Simulation summary

crystal  system  method  remark  favored charge state at EF = EV of orthorhombic HfO₂ [e]  thermodynamically stable charge state at EF = E_CBM of orthorhombic HfO₂ [e]
O interstitial near the o-HfO₂(100)/a-SiO₂ interface  1.3 Å into the amorphous SiO2 from interface 1, bonded to 1 O + 1 Si at charge 0, bonded to 1 Hf + 1 Si at charge -2  TASK  one site in one model; shallow levels aren't counted  0.00  -2